| formula | symmetry | case | functional | remark | result | expt. |
|---|---|---|---|---|---|---|
| ZrPdCo2Si4 | Pm | at 8 GPa | r2SCAN | - | mean density of states in a window of roughly ±0.2 eV centred on E_F 0.378 states/eV per atom | - |
| wurtzite MgTe | No. 186 | - | PBE | doubtful | average nearest-neighbor distance 2.817 angstrom; cell length c 7.499 angstrom; mean distance between the magnesium site and the 4 closest atoms 2.818 angstrom | a = 4.53, c = 7.34 Å (wurtzite) |